DFT results

Compound & Symmetry & Case & expt. & Theory & Result \\
\hline
titanium niobium carbide (TiNbC2) & R-3m, rhombohedral & (10-10)-oriented surface, 3.6 Å thick film & - & PBE & D(E) averaged from about 0.2 eV below to about 0.2 eV above EF 0.382 states/eV per atom \\
Ge2Si5C5 & Cm & - & - & GFN1-xTB (tight binding) & V/N 16.3 Å³/atom \\
Sn2SiGe7C10 & C2, monoclinic & - & - & GFN1-xTB (tight binding) & V/N 12.4 Å³/atom \\
anatase TiO2(1 1 0) slab & - & 6.7 Å thick film & TiO2 (anatase, I41/amd): ionisation energy = 7.3 eV (valence band maximum relative to vacuum) & r²SCAN+rVV10 & ionization potential (IP) 6.78 eV \\